With RPBE//rev-vdW-DF2, we obtain for adsorbed CCHCC on Ru(0001) (remark: the same calculation in rev-vdW-DF2 missed its lab check) a formation energy (against CH4(g) and H2(g)) of 6.14 eV.
With HSE06, we obtain for interstitial F in a-InGaZnO₄ at a reduced density of 4.75 g/cm³ (fluoride site at q = -1, bond lengths F–Zn 2.19 and 2.37 Å, F–In 2.22 Å, EF at the CBM, referenced to ½F₂) (remark: a learned potential made the glass; not checked against measurements; one site in one model) a formation energy (charge -1) of -3.29 eV.
With optB88-vdW//rev-vdW-DF2, we obtain for (CH3)3CN adsorbed on Mo(110) (remark: the same calculation in rev-vdW-DF2 missed its lab check) a formation energy (against CH4(g), NH3(g) and H2(g)) of 0.58 eV.
Calculations on HCOO on the (111) surface of rhodium precovered with 4.0 CH₃C species per nm² (supercell area of 1.01 nm²) with optB88-vdW//rev-vdW-DF2 (remark: the same calculation in rev-vdW-DF2 missed its lab check on clean surfaces) yield a formation energy (against H2O(g), CH4(g) and H2(g)) of 0.94 eV and a change in adsorption energy from the clean surface (positive if weaker) of -0.04 eV.
Calculations on SiCl₂N(CH₃)₂ bound to the silicon-terminated (101̄1) face of hexagonal-phase MoSi₂ with rev-vdW-DF2 (remark: this method missed its lab check) yield a formation energy (against CH4(g), NH3(g), SiH4(g), HCl(g) and H2(g)) of -1.63 eV.
With optB88-vdW//rev-vdW-DF2, we obtain for the acetylacetonato complex Ir(acac)(CO) adsorbed on the (111) face of iridium (acac: acetylacetonate) (remark: the same calculation in rev-vdW-DF2 missed its lab check) a formation energy (against Ir(s), CH4(g), H2O(g) and H2(g)) of 5.74 eV.
With HISS, we obtain for N on O's site in amorphous In-Zn oxide (In:Zn = 1:5) (at an O site originally bonded to Zn at 1.94 Å, In at 2.09 Å, In at 2.25 Å, Fermi level at the conduction band minimum, against ½N2 and ½O2) (remark: a learned potential made the glass; not checked against measurements, and a related check on crystals missed; one site in one model; may include the glass's own relaxation) a formation energy (charge +1) of 5.00 eV and a formation energy (charge -1) of 3.72 eV.
Calculations on Ni(C₂H₄)Cl/NiAl(110) with mixed Al/Ni termination with r2SCAN+rVV10//rev-vdW-DF2 (remark: the same calculation in rev-vdW-DF2 missed its lab check) yield a formation energy (against Ni(s), CH4(g), HCl(g) and H2(g)) of 0.84 eV.
With r2SCAN+rVV10//rev-vdW-DF2, we obtain for atomic P adsorbed on Co(0001) (remark: the same calculation in rev-vdW-DF2 missed its lab check) a formation energy (against PH3(g) and H2(g)) of -1.22 eV.